Simulation summary

PBEsol run on LaCu2Ge2 in I4/mmm, (100) surface, 8.4 Å film finished: mean density of states in a window of roughly ±0.2 eV centred on EF = 0.506 states/eV per atom
PBEsol run on ScInN2 in C2/m, #12, (100) facet, 20.6 Å thick film finished: calculated electronic band gap = 1.5 eV
r²SCAN run on In2AlN3 in Cm finished: a = 17.69 angstrom, unit cell dimension b = 3.379 angstrom, length of lattice vector c = 5.513 angstrom
PBE run on CaGaGeH in P3m1, neutral H vacancy, 36-atom cell, from the pure elements finished: defect formation enthalpy ΔHf = 0.3 eV
PBE+D3(BJ) run on WMoSe4 in P-6m2, #187, point defect Se_Mo^×, 24-atom supercell finished: average outward displacement of the defect's nearest neighbors = 0.095 angstrom, largest displacement of a host atom = 0.165 angstrom
PBE run on Na4ZrCO6 in C2, #5, (100) facet, 9.3 Å thick film finished: valence band maximum below the vacuum level = 4.3 eV
MACE-MPA-0+D3(BJ) (machine-learned potential) run on MgZnCl4 in C2/m, Bi substituting for Mg, under +1.6% of biaxial strain in the (100) plane ({0001} on the underlying hexagonal axes), 1 in 6 finished: substitution energy = 3.6 eV
HSE06@PBE run on CsKH2F4 in I422, #97, (100) facet, 14.8 Å thick film (remark: doubtful: the cells may differ in a second way, such as a distortion that only some of them made, so their differences needn't come from the stated change) finished: calculated electronic band gap = 8.5 eV
HSEsol run on Y3ScO6 in P3m1, #156, point defect Cl_O (next to 4 Y), substituted fraction x = 1/18 finished: calculated largest energy gap near the Fermi level = 4.213 eV, calculated occupied-unoccupied gap = 0.261 eV, M_tot per cell = 1 μB, maximum site-projected spin moment = 0.145 μB
r²SCAN run on TiGeSi in P2/c, #13, (001) facet, 4.3 Å thick film finished: electron work function = 3.9 eV
rev-vdW-DF2 run on Ag2CuSn in P21/m, #11, (010) facet, 9.1 Å thick film finished: mean density of states in a window of roughly ±0.2 eV centred on EF = 0.256 states/eV per atom
AM05 run on La4SeSO12 in C2, #5 (remark: doubtful: it includes the strain energy of another functional's geometry) finished: enthalpy of formation = -2.5 eV per atom
PBE run on B2 YAu in Pm-3m, (110) surface, 12.7 Å film finished: specific surface energy = 0.9 J m⁻²
PBE run on Ti3NiSi4 in Pm, As substituting for Si (next to 2 Ni, 3 Si and 4 Ti), 25% As finished: a = 5.090 angstrom, unit cell dimension b = 4.135 angstrom, length of lattice vector c = 5.799 angstrom, doped-site bond distance d_avg, averaged over the 9 nearest neighbours = 2.639 angstrom, change in cell volume per atom = 2.211 %
r2SCAN+D3(BJ) run on NaTiWO4 in P3m1 finished: enthalpy of formation = -2.3 eV per atom
PBE run on Cd2ZnTe3 in Imm2, #44, (100) facet, 6.7 Å thick film finished: E_vac − E_CBM = 3.6 eV